Calculated properties

formula & system & method & remark & result \\
\hline
thermal ALD process for Mo3Si with MoO2Br2 as the first precursor and SiH3CH3 as the second reactant on Si-terminated Mo3Si(110) & doses: 10 Pa for 2 s then 100 Pa for 10 s, with 5 s purges & a mean-field microkinetic model on r²SCAN+rVV10//rev-vdW-DF2 (worse than guessing on published processes) & this model missed its lab check; some by-products' volatility is assumed; saturation is unsure, as dense layers rebuild the surface; no growth of Mo3Si, with solid SiO2 favoured; that may be false, as this functional puts deposition too far uphill; not yet steady & net growth per cycle (GPC) of Mo at 300 °C 0.0056 atoms/nm²; net growth per cycle (GPC) of Si at 300 °C 0.011 atoms/nm² \\
thermal ALD of MoSi2 on Mo/Si-terminated tetragonal MoSi2(110) from MoBr4, then SiH3Cl & doses: 10 Pa for 2 s then 100 Pa for 10 s, with 5 s purges & a mean-field microkinetic model on rev-vdW-DF2 (worse than guessing on published processes) & this model missed its lab check; growth from the precursor alone may be false; no growth of MoSi2; that may be false, as this functional puts deposition too far uphill & net growth per cycle (GPC) of Mo at 400 °C 0.0054 atoms/nm²; net growth per cycle (GPC) of Si at 400 °C 0.011 atoms/nm² \\
Mo((CH3)3CN)2(N(CH3)2)2/purge/HCOOH/purge sequence for thermal ALD of Mo on Mo(111) & doses: 10 Pa for 2 s then 100 Pa for 10 s, with 5 s purges & a mean-field microkinetic model on optB88-vdW//rev-vdW-DF2 (worse than guessing on published processes) & this model missed its lab check; the model has no sink for the precursor's carbon, so any that stays limits growth; saturation is unsure, as dense layers rebuild the surface; self-limited growth, with solid MoO2 favoured & net growth per cycle (GPC) of Mo at 200 °C 0.62 atoms/nm² \\